HSE06 + one-dimensional multiphonon theory run on monoclinic hafnium dioxide, native hafnium interstitial, net spin moment: 0 μB for charge +2, 1 μB for charge +1 (remark: a lower electronic state was found; near or past the s-wave limit, so it only shows fast capture; such values missed their lab check badly, and real capture can be far faster) finished: direct multiphonon capture cross-section at 300 K (electron capture at charge +2) = 1.7e-14 cm², direct multiphonon capture cross-section at 150 K (electron capture at charge +2) = 1.6e-14 cm², direct multiphonon capture cross-section at 450 K (electron capture at charge +2) = 2.1e-14 cm², direct multiphonon capture coefficient at 300 K (electron capture at charge +2) = 1.6e-07 cm³/s, activation energy of the capture cross-section near 300 K (electron capture at charge +2) = 0.01 eV
r²SCAN + one-dimensional multiphonon theory with HSE06 coupling run on diamond cubic elemental silicon, indium–vacancy pair, net spin moment: 2 μB for charge -1, 1 μB for charge -2 (remark: it has rearranged away from the named sites; the spin is unsure; one charge would lose its carrier to a band; such values missed their lab check badly, and real capture can be far faster) finished: direct multiphonon capture cross-section at 300 K (electron capture at charge -1) = 4.8e-20 cm²
HSE06 + one-dimensional multiphonon theory run on wurtzite gallium(III) nitride, boron substituting for gallium neighboring a gallium vacancy, total spin moment of 3 μB in the 0 charge state and 2 μB in the -1 charge state, with a metastable structure in the -1 charge state (remark: the spin is unsure; from an extrapolated curve; other routes probably dominate; such values missed their lab check badly, and real capture can be far faster) finished: direct multiphonon capture cross-section at 300 K (hole capture at charge -1) = 4.7e-19 cm², direct multiphonon capture cross-section at 150 K (hole capture at charge -1) = 4.5e-19 cm², direct multiphonon capture cross-section at 450 K (hole capture at charge -1) = 8.4e-19 cm², direct multiphonon capture coefficient at 300 K (hole capture at charge -1) = 4.7e-12 cm³/s, activation energy of the capture cross-section near 300 K (hole capture at charge -1) = 0.02 eV
r²SCAN + one-dimensional multiphonon theory with HSE06 coupling run on InGaZnO4 (space group P2/m), Li on Zn's site next to a vacancy of In, with its cations ordered, on the In site with 6 O neighbours at a mean 2.19 Å, net spin 2 μB at charge -2 and 1 μB at charge -3 (remark: one charge is never the lowest (negative U); the pair isn't bound at some charges; from an extrapolated curve; near or past the s-wave limit, so it only shows fast capture; such values missed their lab check badly, and real capture can be far faster) finished: direct multiphonon capture cross-section at 300 K (hole capture at charge -3) = 2.8e-14 cm²
DD-r²SCAN + one-dimensional multiphonon theory with HSE06 coupling run on carbon (space group Fd-3m, cubic), nickel on a lattice site, net spin moment: 0 μB for charge +2, 1 μB for charge +1 (remark: such values missed their lab check badly, and real capture can be far faster) finished: direct multiphonon capture cross-section at 300 K (hole capture at charge +1) = 4.2e-18 cm²
HSE06 + one-dimensional multiphonon theory run on zinc-blende GaAs (space group F-43m), Si on Ga's site next to a vacancy of As, net spin 1 μB at charge +1 and 0 μB at charge 0 (remark: one charge is never the lowest (negative U); from an extrapolated curve; near or past the s-wave limit, so it only shows fast capture; such values missed their lab check badly, and real capture can be far faster) finished: direct multiphonon capture cross-section at 300 K (hole capture at charge 0) = 7.5e-14 cm², direct multiphonon capture cross-section at 150 K (hole capture at charge 0) = 1.3e-13 cm², direct multiphonon capture cross-section at 450 K (hole capture at charge 0) = 5.3e-14 cm², direct multiphonon capture coefficient at 300 K (hole capture at charge 0) = 1.1e-06 cm³/s, activation energy of the capture cross-section near 300 K (hole capture at charge 0) = -0.02 eV
DD-r²SCAN + one-dimensional multiphonon theory with HSE06 coupling run on β-trisilicon tetranitride, antimony substituting for nitrogen, 3-fold Si-coordinated N site, mean distance 1.74 Å, total magnetic moment 0 μB for q = +2 and 1 μB for q = +1, metastable configuration for q = +2 (remark: it has rearranged away from the named sites; one charge is never the lowest (negative U); depends on where the coupling is taken; such values missed their lab check badly, and real capture can be far faster) finished: direct multiphonon capture cross-section at 300 K (hole capture at charge +1) = 3.8e-21 cm²
r²SCAN + one-dimensional multiphonon theory with HSE06 coupling run on beta-gallia, arsenic substituting for oxygen, 3-fold Ga-coordinated O site, mean distance 1.87 Å, total magnetic moment 1 μB for q = +2 and 0 μB for q = +1, metastable configuration for q = +2 (remark: one charge is never the lowest (negative U); the carrier changes its orbital on the way; the host also self-traps holes; from an extrapolated curve; the repulsion is overstated; such values missed their lab check badly, and real capture can be far faster) finished: direct multiphonon capture cross-section at 300 K (hole capture at charge +1) = 2.8e-20 cm²
HSE06 + one-dimensional multiphonon theory run on wurtzite AlN (space group P63mc), Zr on Al's site, net spin 1 μB at charge 0 and 2 μB at charge -1 (remark: depends on where the coupling is taken; such values missed their lab check badly, and real capture can be far faster) finished: direct multiphonon capture cross-section at 300 K (electron capture at charge 0) = 2.4e-18 cm², direct multiphonon capture cross-section at 150 K (electron capture at charge 0) = 3.2e-18 cm², direct multiphonon capture cross-section at 450 K (electron capture at charge 0) = 2.1e-18 cm², direct multiphonon capture coefficient at 300 K (electron capture at charge 0) = 5.2e-11 cm³/s, activation energy of the capture cross-section near 300 K (electron capture at charge 0) = -0.01 eV
r²SCAN + one-dimensional multiphonon theory with HSE06 coupling run on quartz (silicon dioxide) (space group P3221, trigonal), fluorine substituting for oxygen, net spin moment: 0 μB for charge +1, 1 μB for charge 0 (remark: one charge is never the lowest (negative U); one vibration describes it poorly; such values missed their lab check badly, and real capture can be far faster) finished: direct multiphonon capture cross-section at 300 K (hole capture at charge 0) = 2.5e-20 cm²
HISS + one-dimensional multiphonon theory with HSE06 coupling run on 4H-carborundum (space group P63mc, hexagonal), native carbon interstitial, net spin moment: 1 μB for charge -1, 0 μB for charge -2 (remark: such values missed their lab check badly, and real capture can be far faster) finished: direct multiphonon capture cross-section at 300 K (electron capture at charge -1) = 1.6e-16 cm²
DD-r²SCAN + one-dimensional multiphonon theory with HSE06 coupling run on alpha-aluminium oxide, palladium substituting for aluminum, net spin moment: 0 μB for charge +1, 1 μB for charge 0 (remark: such values missed their lab check badly, and real capture can be far faster) finished: direct multiphonon capture cross-section at 300 K (hole capture at charge 0) = 3.1e-24 cm²